[DD-PBE0 on HSE06 geometries] monoclinic HfO2 (P21/c), Sn on Hf's site next to W on Hf's site, charge -2, spin 1, about C1 symmetry, nucleus: Hf with 7 O at 2.04 to 2.24 Å, 3.39 Å from the atom with the most spin (remark: hardly checked against measurements for such a metal; the isotropic part lacks core polarization): isotropic component of the ¹⁷⁷Hf hyperfine tensor = 9.18 MHz, ¹⁷⁷Hf dipolar HFC A_dip (A∥ = A_iso + 2A_dip) = 0.26 MHz
[hybrid DFT (HSE06)] hafnon (hafnium silicate), hafnium-site iron, charge 0, spin 3, about C1 symmetry, nucleus: Hf with 8 O at 2.07 to 2.29 Å, 3.83 Å from the atom with the most spin (remark: hardly checked against measurements for such a metal; the ground state is unsure; the isotropic part lacks core polarization): isotropic component of the ¹⁷⁷Hf hyperfine tensor = -2.90 MHz, ¹⁷⁷Hf dipolar HFC A_dip (A∥ = A_iso + 2A_dip) = -0.14 MHz
[DD-PBE0 on HSE06 geometries] HZO (Pc, No. 7), pair made of hafnium-site tantalum and zirconium-site yttrium, polar orthorhombic phase, Hf and Zr in alternate (001) planes, charge -1, spin 1/2, about C1 symmetry, nucleus: Hf with 7 O at 2.05 to 2.28 Å, 3.79 Å from the atom with the most spin (remark: hardly checked against measurements for such a metal; the isotropic part lacks core polarization): isotropic component of the ¹⁷⁷Hf hyperfine tensor = 3.22 MHz, ¹⁷⁷Hf dipolar HFC A_dip (A∥ = A_iso + 2A_dip) = 0.42 MHz